When InAl2ScO6 (space group Cm) is calculated with DFT-PBEsol, the enthalpy of mixing ΔH_mix from the Cm end members ScAl3O6 and ScIn3O6 is 34.80 meV atom⁻¹.